Simulation summary

Crystal & System & Functional & Ionization potential [eV] \\
\hline
InS & nanosheet, same cell size and shape as InSe & DFT-LDA & 6.34 \\